Compound & System & Method & Remark & Result \\
\hline
clean TiSi₂(001) with the C54 structure & MoO2Cl2 adsorbed on a full inhibitor layer of aniline (bound by aniline → C6H6N* + H*; 4.5 per nm²), less one molecule per cell,, in-plane cell area 1.57 nm², pressure of the gas 10 Pa & transition-state theory on optB88-vdW//r2SCAN+rVV10 & not checked against measurements; a ligand has nearly transferred in the adsorbed state; the slab has a lower form; with estimated vibrations & log₁₀ of the equilibrium fractional surface coverage of the undissociated molecule at 400 °C, reactions excluded 0.0 \\
bare W(110) surface & reaction C2F3O* + H2O → C2HF3O + OH* at a full inhibitor layer of CF3COOH (bound by CF3COOH → C2OF3* + O* + ½ H2; 3.4 per nm²), in-plane cell area 1.48 nm², pressure of the gas 10 Pa & transition-state theory on r2SCAN+rVV10 & this method missed its lab check on layers' densities and losses; the loss may only thin the layer & common logarithm of the net per-site reaction rate in s⁻¹ at 150 °C, competition from other reactions ignored -3.8; common logarithm of the net per-site reaction rate in s⁻¹ at 250 °C, competition from other reactions ignored -1.8; common logarithm of the net per-site reaction rate in s⁻¹ at 350 °C, competition from other reactions ignored -0.5; common logarithm of the net per-site reaction rate in s⁻¹ at 450 °C, competition from other reactions ignored 0.4 \\
Cu₂O(100) (5.6 bridging OH/nm², a model of copper's native oxide) after O-H* + MoOCl₄ → O-MoOCl₃* + HCl, with its product in place & reaction MoOCl3* + H2 → MoHOCl2* + HCl, A = 1.43 nm² per cell & rev-vdW-DF2//r2SCAN+rVV10 & not checked against measurements; the precursor's own reaction is doubtful & activation energy from the adsorbed state 1.05 eV; transition-state energy relative to the separated reactants 0.96 eV; reaction energy with the products still adsorbed, referenced to the separated reactants 0.93 eV; E(separated products) − E(separated reactants) 1.22 eV; byproduct desorption energy, E_des 0.28 eV \\
chlorinated monoclinic HfO2(-111), with 2.3 terminal Cl and 6.9 bridging Cl per nm² & reaction Cl* + Hf(MeCp)2Me(OMe) → Me* + Hf(MeCp)2Cl(OMe) (Hf(MeCp)2Me(OMe) = methoxo(methyl)bis(methylcyclopentadienyl)hafnium), 1.31 nm² cell & optB88-vdW//r2SCAN+rVV10 & not checked against measurements; includes the strain of a crowded layer & reaction energy with the products still adsorbed, referenced to the separated reactants -0.72 eV; E(separated products) − E(separated reactants) 0.11 eV; byproduct desorption energy, E_des 0.83 eV \\
amorphous SiO₂ with 4.1 OH per 100 Å² of surface & H2O adsorbed on a full inhibitor layer of butyltrihydroxysilane (bound by Si(nBu)(OH)3 + H* → SiC4H11O2* + H2O; 2.8 per nm²), in-plane cell area 1.45 nm², pressure of the gas 10 Pa & transition-state theory on rev-vdW-DF2//r2SCAN+rVV10 & r2SCAN+rVV10 missed its lab check on layers' densities and losses; one patch of a glass that a learned potential made; the slab has a lower form & log₁₀ of the equilibrium fractional surface coverage of the undissociated molecule at 250 °C, reactions excluded -5.0 \\
rutile SnO₂(110) with 4.7 nm⁻² terminal OH and 4.7 nm⁻² bridging OH & reaction C3H9OSi* + H* → C3H10OSi at a full inhibitor layer of (dimethylamino)trimethylsilane (bound by SiMe3(NMe2) + H* → SiC3H9* + C2H7N; 2.3 per nm²), A = 1.29 nm² per cell & transition-state theory on r2SCAN+rVV10 & this method missed its lab check on layers' densities and losses; sensitive to the slab's thickness & E_A (Arrhenius) for volatile product desorption at 250 °C 2.10 eV; base-10 logarithm of the Arrhenius A factor for release of the gaseous product from the surface, in s⁻¹, at 250 °C 18.8; log10 of the desorption rate constant of the gaseous product in s⁻¹ at 250 °C -1.4 \\
bare W(110) against SiOCH (modelled by methylated amorphous SiO₂ with 2.8 Si-CH₃ and 1.4 OH per nm²) & initial uptake of WF6 with no inhibitor, at 10 Pa precursor & transition-state theory on optB88-vdW//r2SCAN+rVV10 (no better than guessing on published processes) & r2SCAN+rVV10 missed its lab check on sticking probabilities; first steps on ideal surfaces, not a film's selectivity; one patch of a glass that a learned potential made; the slab may have a lower form; this approach missed its lab check on selectivity & log10 uptake rate on W(110) minus log10 uptake rate on SiOCH at 250 °C 8.3; log10 uptake rate on W(110) minus log10 uptake rate on SiOCH at 400 °C 7.4; log10 uptake rate on W(110) minus log10 uptake rate on SiOCH at 550 °C 6.8 \\
bare Rh(111) surface & tetrakis(dimethylamido)hafnium adsorbed on a full inhibitor layer of aniline (bound by aniline → C6H6N* + ½ H2; 3.0 per nm²), less one molecule per cell,, A = 0.99 nm² per cell & r2SCAN+rVV10 & not checked against measurements; r2SCAN+rVV10's magnetism here may be an artefact & adsorption energy for molecular (undissociated) adsorption, negative if favorable -1.44 eV \\
bare Mo(110) surface & reaction [C4H9S]* + MoO2Cl2 → Cl* + [C4H9S]MoO2Cl* at a full inhibitor layer of butanethiol (bound by BuSH → C4H9S* + ½ H2; 5.9 per nm²), less one molecule per cell,, A = 1.54 nm² per cell & r2SCAN+rVV10 & not checked against measurements; the top may be a constrained point on the way into the layer; the top of the way in, as none of the reaction's own was located & transition-state energy relative to the separated reactants -0.23 eV \\
bare TiN(100) & dicarbonyl(cyclopentadienyl)(ethyl)ruthenium adsorbed on a full inhibitor layer of acetic acid (bound by AcOH → C2H3O2* + ½ H2; 5.6 per nm²), 1.78 nm² cell & r2SCAN+rVV10 & - & minimum molecule–inhibitor H–H distance 2.20 Å; Ru height of the precursor above the pristine layer's top heavy atom 3.5 Å; net Bader charge on the adsorbed molecule 0.00 e \\
bare Ru(0001) surface & reaction [C8H17S]* + HfCp(NMe2)3 → NMe2* + [C8H17S]Hf(C5H5)(NMe2)2 (HfCp(NMe2)3 = (cyclopentadienyl)tris(dimethylamido)hafnium) at a full inhibitor layer of 1-octanethiol (bound by OctSH → C8H17S* + ½ H2; 5.7 per nm²), A = 1.57 nm² per cell & r2SCAN+rVV10 & not checked against measurements; from a constrained structure, not a true saddle & transition-state energy relative to the separated reactants 9.07 eV; activation energy from the adsorbed state 9.59 eV \\
clean (110)-oriented RuO₂ surface & reaction Hf(NMe2)4 → C8H23HfN4* + H* (by C-H scission; Hf(NMe2)4 = tetrakis(dimethylamido)hafnium), A = 1.18 nm² per cell & RPBE//r2SCAN+rVV10 & r2SCAN+rVV10 missed its lab check on barriers; its electronic state is in doubt; r2SCAN+rVV10's magnetism here may be an artefact & activation energy from the adsorbed state 0.26 eV; transition-state energy relative to the separated reactants 0.01 eV \\
bare Cu(111) & reaction SiH2(NEt2)2 → C8H21N2Si* + H* (by C-H scission; SiH2(NEt2)2 = bis(diethylamino)silane) at a full inhibitor layer of aniline (bound by aniline → C6H6N* + ½ H2; 5.4 per nm²), 1.48 nm² cell & rev-vdW-DF2//r2SCAN+rVV10 & not checked against measurements; a surface atom is drawn up, over an unknown barrier; from a constrained structure, not a true saddle & transition-state energy relative to the separated reactants 2.21 eV; activation energy from the adsorbed state 2.71 eV; increase in TS energy caused by the inhibitor, relative to the uninhibited surface, each at its best site 2.42 eV \\
a-Al₂O₃ (F coverage: 7.2 nm⁻²) & reaction Mo(PhEt)2 → Mo(PhEt)* + PhEt (Mo(PhEt)2 = bis(ethylbenzene)molybdenum), in-plane cell area 2.22 nm², pressure of the gas 10 Pa & transition-state theory on r2SCAN+rVV10 & this method missed its lab check on sticking probabilities; a higher saddle may lie on the way; a lower path may exist; one patch of a glass that a learned potential made; the saddle covers only part of the step; the slab has a lower form & Arrhenius activation energy for reaction from the adsorbed state (250 °C) 2.33 eV; log10(A / s⁻¹) for the reaction from the adsorbed state at 250 °C 13.7; log10 of the rate constant from the adsorbed state in s⁻¹ at 250 °C -8.8; common logarithm of the rate coefficient for the reverse process (per second) at 250 °C 11.8 \\
bare Ir(111) surface & MoO2Cl2 adsorbed on a full inhibitor layer of (dimethylamino)trimethylsilane (bound by SiMe3(NMe2) → SiC5H14N* + ½ H2; 1.9 per nm²), less one molecule per cell,, A = 1.59 nm² per cell & rev-vdW-DF2//r2SCAN+rVV10 & not checked against measurements & adsorption energy for molecular (undissociated) adsorption, negative if favorable -2.04 eV \\
amorphous Ta₂O₅ with 4.7 OH per nm² plus the O-MoOCl₃* groups left by O-H* + MoOCl₄ → O-MoOCl₃* + HCl & reaction MoOCl3* + H2 → MoHCl3(OH)*, in-plane cell area 1.27 nm², pressure of the gas 10 Pa & transition-state theory on r2SCAN+rVV10 & not checked against measurements; one patch of a glass that a learned potential made; the precursor's own reaction is doubtful; the product can fall back, so it assumes a further step that takes 1 s; the slab has a lower form; with estimated vibrations & common logarithm of the net per-site reaction rate in s⁻¹ at 150 °C, competition from other reactions ignored -19.7; common logarithm of the net per-site reaction rate in s⁻¹ at 250 °C, competition from other reactions ignored -17.5; common logarithm of the net per-site reaction rate in s⁻¹ at 350 °C, competition from other reactions ignored -16.6; common logarithm of the net per-site reaction rate in s⁻¹ at 450 °C, competition from other reactions ignored -15.9 \\